Computed values

crystal	system	method	remark	shortest Cl-Ni distance (adsorbate Cl, surface Ni) [angstrom]	maximum Cl-Si bond length within the adsorbate [angstrom]	d_Si–Si of the adsorbed species [angstrom]
Si2Cl6 on δ-Ni2Si(100) in the b < a < c setting, Ni-terminated, precovered with Cl (3.8 nm⁻²)	1.05 nm² cell	rev-vdW-DF2	the layer rearranges into a higher form than its reference, and a lower one may exist	2.31	2.10	2.35